ZrTaPd8 (space group Cmmm) by hybrid DFT (HSE06) => formation energy from the elements -0.31 eV atom⁻¹